We ran PBEsol+D3(BJ) on Cd2Al2Se3Te2 (P-3m1, trigonal) and found that its calculated smallest valence-to-conduction band gap at the same k-point is 0.936 eV.